Crystal & Space group & System & Method & Remark & a_iso(²⁷Al) [MHz] & ²⁷Al anisotropic hyperfine constant b (A∥ = a + 2b) [MHz] \\
\hline
AlN & - & Fe on the Al site (Fe_Al), charge +1, spin 2, about C3v symmetry, nucleus: Al with 4 N at 1.88 to 1.94 Å, 3.06 Å from the atom with the most spin, mean of 3 alike & HSE06 hybrid DFT & the isotropic part lacks core polarization & 2.72 & 0.68 \\
alpha-Al2O3 & R-3c & O self-interstitial neighboring Si on the Al site (O_i–Si_Al), charge 0, spin 1/2, about C1 symmetry, nucleus: Al with 7 O at 1.87 to 2.15 Å, 1.87 Å from the atom with the most spin & PBEsol on HSE06 geometries & this charge is never the stable one; the isotropic part lacks core polarization & -22.5 & 0.85 \\